First-principles data

Within MS0, Mg5Si (P-62m) is found to have a heat of formation of 0.12 eV/atom.

Within HSE06, CaZnSn (F-43m) is found to have a heat of formation of -0.47 eV/atom.

Within r2SCAN+D3(BJ)-ATM, CdHg2MgTe4 (I-4) is found to have a heat of formation of -0.47 eV/atom.

SnCsTeS2 (P1) was studied in MS-B86bl, where its heat of formation equals -0.62 eV/atom.

Ru2MoSi (P4/mmm) was studied in r2SCAN, where its heat of formation equals -0.38 eV/atom.

Within MACE-MPA-0 (machine-learned potential), Sc2Te (P63mc) is found to have a heat of formation of -0.60 eV/atom.

Ge3SeS5 (R3) was studied in LDA (remark: doubtful: it includes the strain energy of another functional's geometry), where its heat of formation equals -0.33 eV/atom.

Within SevenNet-l3i5 (machine-learned potential), CoRhRu2 (P2/m) is found to have a heat of formation of 0.17 eV/atom.

Hg3CdZnSTe4 (Cm) was studied in PBEsol, where its heat of formation equals -0.25 eV/atom.

Within r2SCAN, K2YBiSeS3 (Pm) is found to have a heat of formation of -1.55 eV/atom.

In8Au2PdNi (I4/mmm) was studied in PBEsol, where its heat of formation equals -0.27 eV/atom.

ZnCuCoZr (F-43m) was studied in MS-B86bl, where its heat of formation equals -0.25 eV/atom.